Simulation summary

compound & system & theory & remark & result \\
\hline
P on Si's site with added H near the interface of HfO2/SiO2 on Si(001) & 3.1 Å into the Si from interface 1, the upper (001) face of Si against SiO2 & HISS & one site in one model; the passivant doesn't stay bonded at the defect; not checked against measurements & passivation reaction energy (negative if exothermic) exchanging atoms with H2 molecules (Fermi level at mid-gap of Si) 0.97 eV \\
V_O + H near the interface of o-HfO2(100) on amorphous SiO2 & 0.3 Å into the orthorhombic HfO2 from interface 1 & HISS & one site in one model; the passivant doesn't stay bonded at the defect; its depth differs with its charge; not checked against measurements & passivation reaction energy (negative if exothermic) exchanging atoms with H2 molecules (Fermi level at mid-gap of orthorhombic HfO2) -0.82 eV \\
an O vacancy with added H near the interface of amorphous La2O3 on amorphous SiO2 & 2.4 Å into the amorphous La2O3 from interface 1 & r2SCAN & one site in one model; a lower structure may be missing; the passivant doesn't stay bonded at the defect; an unsure charge correction; its depth differs with its charge; not checked against measurements & passivation reaction energy (negative if exothermic) exchanging atoms with H2 molecules (Fermi level at mid-gap of amorphous La2O3) -0.93 eV \\
C substituting for O together with added H near the amorphous SiO2/amorphous InGaZnO4 interface (structural model 2) & 1.7 Å into the amorphous SiO2 from interface 1 & HSE06 & one site in one model; includes a wider rearrangement of the stack; an unsure charge correction; the passivant doesn't stay bonded at the defect; a nearby site is lower; a lower state of another sort isn't counted; not checked against measurements & passivation reaction energy (negative if exothermic) exchanging atoms with H2 molecules (Fermi level at mid-gap of amorphous InGaZnO4) -0.64 eV \\
Pt on Si's site with added H near the interface of SiO2 on Si0.75Ge0.25(001) strained to Si & 3.4 Å into the Si0.75Ge0.25 from interface 1 & HISS & one site in one model; not checked against measurements & passivation reaction energy (negative if exothermic) exchanging atoms with H2 molecules (Fermi level at mid-gap of Si0.75Ge0.25) -0.25 eV \\